DFT results

According to r2SCAN on HSE06 geometries, O at the N position adjacent to Al at the B position in hexagonal boron nitride (at the measured lattice, charge 0, spin 1/2, about Cs symmetry, nucleus: N with 3 B at 1.44 to 1.47 Å, 1.47 Å from the atom with the most spin, mean of 2 alike) (remark: in a test radical the isotropic part was over 25% off the all-electron value) has an a_iso(¹⁴N) of 13.2 MHz and a nitrogen-14 anisotropic hyperfine parameter (A∥ − a)/2 of 2.79 MHz.
According to DD-PBE0 on HSE06 geometries, Ca at the Ga position adjacent to As at the N position in alpha-gallium nitride (charge 0, spin 1/2, about C3v symmetry, nucleus: N with 3 Ga at 1.88 to 1.91 Å and 1 Ca at 2.19 Å, 3.52 Å from the atom with the most spin, mean of 3 alike) has an a_iso(¹⁴N) of 1.39 MHz, a nitrogen-14 anisotropic hyperfine parameter (A∥ − a)/2 of 1.17 MHz, a ¹⁴N nuclear quadrupole coupling constant of -2.94 MHz and a Voronoi atomic spin population ρ of 0.021 electrons.
At the HSE06 hybrid DFT level, an interstitial N atom in bixbyite indium oxide (charge +2, spin 1/2, about C1 symmetry, nucleus: N with 2 O at 1.34 Å and 1 In at 2.29 Å, part of the defect and with the most spin) shows an a_iso(¹⁴N) of 41.3 MHz, a nitrogen-14 anisotropic hyperfine parameter (A∥ − a)/2 of 39.6 MHz, a ¹⁴N nuclear quadrupole coupling constant of 4.82 MHz, an EFG asymmetry (Vxx − Vyy)/Vzz of 0.31, a Voronoi atomic spin population ρ of 0.645 electrons and a l = 0 projected spin population in the atom's PAW sphere of 0.022 electrons.
According to HSE06 hybrid DFT, P at the Si position adjacent to N at the O position in hafnon (hafnium silicate) (charge -1, spin 1/2, about C1 symmetry, nucleus: N with 1 P at 1.56 Å and 2 Hf at 2.10 to 2.20 Å, part of the defect, 4.35 Å from the atom with the most spin) (remark: this charge is never the stable one) has an a_iso(¹⁴N) of 0.94 MHz, a nitrogen-14 anisotropic hyperfine parameter (A∥ − a)/2 of 0.08 MHz, a ¹⁴N nuclear quadrupole coupling constant of 1.56 MHz, an EFG asymmetry (Vxx − Vyy)/Vzz of 0.05 and a Voronoi atomic spin population ρ of 0.001 electrons.
According to r2SCAN on HSE06 geometries, Tc at the Si position in beta-silicon nitride (charge +2, spin 1/2, about Cs symmetry, nucleus: N with 2 Si at 1.78 to 1.81 Å and 1 Tc at 1.82 Å, 1.82 Å from the atom with the most spin, mean of 2 alike) (remark: in a test radical the isotropic part was over 25% off the all-electron value) has an a_iso(¹⁴N) of -2.58 MHz and a nitrogen-14 anisotropic hyperfine parameter (A∥ − a)/2 of 1.87 MHz.
According to HSE06 hybrid DFT, S at the N position adjacent to Be at the Al position in wurtzite aluminum nitride (charge +1, spin 1/2, about Cs symmetry, nucleus: N with 3 Al at 1.90 Å, with the most spin) has an a_iso(¹⁴N) of 22.3 MHz, a nitrogen-14 anisotropic hyperfine parameter (A∥ − a)/2 of 34.9 MHz, a ¹⁴N nuclear quadrupole coupling constant of 5.67 MHz, an EFG asymmetry (Vxx − Vyy)/Vzz of 0.04, a Voronoi atomic spin population ρ of 0.752 electrons and a l = 0 projected spin population in the atom's PAW sphere of 0.018 electrons.
According to r2SCAN on HSE06 geometries, P at the Si position adjacent to P at the Si position in sinoite (disilicon dinitride oxide) (charge +1, spin 1/2, about C1 symmetry, nucleus: N with 1 P at 1.66 Å and 2 Si at 1.74 to 1.75 Å, 1.66 Å from the atom with the most spin) (remark: this charge is never the stable one; in a test radical the isotropic part was over 25% off the all-electron value) has an a_iso(¹⁴N) of 35.1 MHz and a nitrogen-14 anisotropic hyperfine parameter (A∥ − a)/2 of 6.00 MHz.